Calculated properties

| compound | symmetry | system | experimental value | method | remark | result |
|---|---|---|---|---|---|---|
| Ga10AlInP10As2 | P1, triclinic | neutral P monovacancy (site 6 of 10), 24-site supercell | - | PBEsol | - | average displacement of first-nearest-neighbor atoms away from the defect site -0.190 Å; maximum atomic displacement in the host lattice 0.593 Å |
| Ga2Al2GeO8 | C2/m, monoclinic | N replacing O (next to 1 Ga and 2 Ge), 1-in-16 replacement | - | r2SCAN | - | total spin magnetic moment of the cell 1 Bohr magnetons; maximum local spin moment 0.643 Bohr magnetons |
| Cr2SbTe | P-6m2, hexagonal | (11-20) slab, 8.0 Å thick | - | HSEsol | doubtful: this k-mesh is coarse for a metal | workfunction 4.9 eV |
| titanium aluminide | P-3m1, trigonal | - | - | r2SCAN | - | average DOS within approximately ±0.4 eV of the Fermi level 0.729 states/eV per atom |
| cesium strontium chloride | Cmcm, orthorhombic | - | - | PBEsol | - | theoretical minimum direct band gap 5.313 eV |
| W2MoSi6 | Fmmm, orthorhombic | (001) slab, 13.7 Å thick | - | PBE | - | workfunction 4.3 eV |
| In2AlPAs2 | Cm | neutral Al vacancy, 30-atom cell, from the pure elements | - | r2SCAN+rVV10 | doubtful | ΔEf 4.6 eV |
| wurtzite magnesium telluride | - | neutral F at an interstitial site, 36-site supercell | undoped MgTe (β, wurtzite, P63mc): band gap = 3.49 eV (direct) | mBJ | - | theoretical largest energy gap near the Fermi level 3.492 eV; theoretical energy gap between occupied and unoccupied states 0.000 eV |
| Cd2SeTe | P3m1, trigonal | (11-20) slab, 13.3 Å thick | - | LDA | doubtful: it includes the strain energy of another functional's geometry | E_surf 0.4 J m-2 |
| chalcopyrite cadmium silicon arsenide | - | (110) slab, 4.2 Å thick | bulk CdSiAs2 (chalcopyrite, I-42d): band gap = 1.6 eV (298 K) | r2SCAN | - | theoretical band gap Eg 1.2 eV |
| Sb2OTe2 | C2/m | neutral Sb-on-Te antisite (site 2 of 2), 30-atom cell | - | PBE+D3 | - | theoretical energy gap between occupied and unoccupied states 0.000 eV |
| LiCu2P2 | I4/mmm, tetragonal | S replacing P, S doping level: 25% | - | LAK | - | average DOS within approximately ±0.4 eV of the Fermi level 0.192 states/eV per atom |
| WMoSe4 | P-6m2 | neutral Se vacancy (next to 3 W), 24-atom cell, from the pure elements | - | rVV10 | - | ΔEf 2.9 eV |
| Mg2AlN2I | I-4m2, tetragonal | Co replacing Mg (4-fold site), 1-in-10 replacement | - | PBEsol | doubtful | theoretical largest energy gap near the Fermi level 0.668 eV |
| Cd3SSeTe | P3m1, trigonal | - | - | PBEsol | doubtful | C44 9.95 GPa; isotropic Poisson ratio (VRH) 0.406 |
| laitakarite (Bi4Se3) | - | neutral Bi monovacancy (next to 6 Se), 28-site supercell | - | PBE+D3 | doubtful: the moment doesn't fit the electron count, so bands are partly filled on this k-mesh | total spin magnetic moment of the cell 0.615 Bohr magnetons; maximum local spin moment 0.090 Bohr magnetons |
| MgZn2Te3 | P3m1, trigonal | (11-20) slab, 8.9 Å thick | - | HSE06 | - | theoretical band gap Eg 2.8 eV |
| PdZnAl4 | I422 | Ga substituting for Zn, 1 in 4 | - | LDA | doubtful: it includes the strain energy of another functional's geometry | substitution energy E_sub 0.1 eV |
| Bi2ScTiO6 | R3, rhombohedral | - | - | PBE | - | average DOS within approximately ±0.4 eV of the Fermi level 0.303 states/eV per atom |
| TiSTe | P3m1, trigonal | isolated sheet, number of layers: 1 | - | r2SCAN | - | workfunction 5.1 eV |
| InAlO3 | R3m, rhombohedral | (11-20) slab, 8.1 Å thick | - | PBEsol | - | CBM depth below vacuum 5.0 eV |
| β-sodium disulfide | P6_3/mmc, hexagonal | (11-20) slab, 11.3 Å thick | - | PBEsol | - | CBM depth below vacuum 3.0 eV |
| SnGe2SeTe2 | Cm, monoclinic | - | - | r2SCAN | doubtful: it includes the strain energy of another functional's geometry | heat of formation -0.1 eV per atom |
| MoPt2-type VPt2 | Immm | (001) surface, 16.9 Å film | - | PBE | - | workfunction 5.2 eV |